Computed values

| Formula | Case | Theory | Remark | Thermochemical threshold energy at 0 K [eV] |
|---|---|---|---|---|
| gas-phase ion-pair formation e⁻ + Sb(NMe2)3 → Sb(NMe2)2⁺ + NMe2⁻ + e⁻ | - | ωB97M-V//ωB97X-D3(BJ) | not checked against measurements | 7.92 |
| gas-phase reaction e + Ru(C4H6)(CO) → CO⁺ + Ru(C4H6) + 2e | ligand: butadiene | r²SCAN-D4//ωB97X-D3(BJ) | not checked against measurements | 16.49 |
| the gas-phase dissociative ionization e⁻ + SbH2Cl → SbH2⁺ + Cl + 2 e⁻ | - | CCSD(T)//ωB97X-D3(BJ) | not checked against measurements | 11.77 |
| the gas-phase dissociative electron attachment e⁻ + RhHCl → RhH⁻ + Cl | - | PBE0-D3(BJ)//ωB97X-D3(BJ) | not checked against measurements | 2.37 |
| gas-phase dissociative ionization e⁻ + HfCp(OH) → Hf(OH)⁺ + Cp + 2 e⁻ | - | r²SCAN-D4//ωB97X-D3(BJ) | not checked against measurements | 10.72 |
| gas-phase dissociative electron attachment e⁻ + CH2=C=O → CHCO + H⁻ | parent molecule: ketene | B2GP-PLYP-D3(BJ)//ωB97X-D3(BJ) | not checked against measurements | 3.94 |
| the gas-phase dissociative ionization e⁻ + Ir(Me-amd)2 → Ir(Me-amd)⁺ + Me-amd + 2 e⁻ | Me-amd: N,N'-dimethylacetamidinato | PBE0-D3(BJ)//ωB97X-D3(BJ) | not checked against measurements | 10.97 |
| gas-phase dissociative ionization e⁻ + Hdmae → (CH3)2NCHCH2OH + H⁺ + 2 e⁻ | parent molecule: 2-dimethylaminoethanol | B2GP-PLYP-D3(BJ)//ωB97X-D3(BJ) | this method's mean absolute error is over its lab check's limit | 17.37 |
| ionizing collision of an electron with a free SnCl(NH2)2 molecule producing Sn(NH2)2 + Cl⁺ + 2e | - | r²SCAN-D4//ωB97X-D3(BJ) | not checked against measurements | 15.31 |
| ionizing collision of an electron with a free ZrOCl molecule producing ZrO + Cl⁺ + 2e | - | PBE0-D3(BJ)//ωB97X-D3(BJ) | not checked against measurements; a ground state's spin is unsure | 17.86 |
| dissociative electron ionisation of an isolated SnF3Cl molecule into SnF2Cl⁺, atomic fluorine and 2 outgoing electrons | - | PBE0-D3(BJ)//ωB97X-D3(BJ) | not checked against measurements | 13.95 |
| gas-phase dissociative electron attachment e⁻ + B(vinyl)2 → B(vinyl) + C2H3⁻ | - | r²SCAN-D4//ωB97X-D3(BJ) | not checked against measurements | 4.03 |
| the gas-phase dissociative electron attachment e⁻ + SiHCl → SiH + Cl⁻ | - | ωB97M-V//ωB97X-D3(BJ) | not checked against measurements | 0.92 |
| the gas-phase dissociative electron attachment e⁻ + Te(SiMe3)F → TeF⁻ + SiMe3 | - | PBE0-D3(BJ)//ωB97X-D3(BJ) | not checked against measurements | 0.72 |
| the gas-phase dissociative electron attachment e⁻ + SnMe3(vinyl) → SnMe2(vinyl) + CH3⁻ | - | ωB97M-V//ωB97X-D3(BJ) | not checked against measurements | 2.92 |
| ionizing collision of an electron with a free GeHBr3 molecule producing GeBr3 + H⁺ + 2e | - | CCSD(T)//ωB97X-D3(BJ) | not checked against measurements | 16.83 |
| the gas-phase dissociative electron attachment e⁻ + Hdmpd → CH3CCHC(CH2)CH3 + CH3⁻ | parent molecule: 2,4-dimethyl-1,3-pentadiene | CCSD(T)//ωB97X-D3(BJ) | not checked against measurements | 4.01 |
| dissociative electron attachment to gas-phase CF3CHF producing CF3⁻ and CHF | parent molecule: 1,2,2,2-tetrafluoroethyl radical | B2GP-PLYP-D3(BJ)//ωB97X-D3(BJ) | not checked against measurements | 2.25 |
| Cl atom elimination from AlCl2 upon gas-phase electron capture to leave the AlCl⁻ anion | - | CCSD(T)//ωB97X-D3(BJ) | not checked against measurements | 2.81 |
| the gas-phase ion-pair formation e⁻ + InCl2(SMe) → InCl(SMe)⁺ + Cl⁻ + e⁻ | - | B2GP-PLYP-D3(BJ)//ωB97X-D3(BJ) | not checked against measurements | 7.57 |
| gas-phase dissociative electron attachment e⁻ + BCl3(NHMe2) → BCl3⁻ + HNMe2 | - | r²SCAN-D4//ωB97X-D3(BJ) | not checked against measurements | 0.64 |
| gas-phase ion-pair formation e⁻ + CH3CHFCH3 → iPr⁺ + F⁻ + e⁻ | parent molecule: 2-fluoropropane | r²SCAN-D4//ωB97X-D3(BJ) | not checked against measurements | 8.84 |
| gas-phase dissociative ionization e⁻ + Zr(NH2)2(NMe2)2 → Zr(NH2)(NMe2)2 + NH2⁺ + 2 e⁻ | - | ωB97M-V//ωB97X-D3(BJ) | not checked against measurements | 15.39 |
| Te⁻ formation from gaseous Te(SiH3) by electron attachment with loss of neutral SiH3 | - | B2GP-PLYP-D3(BJ)//ωB97X-D3(BJ) | not checked against measurements | 0.80 |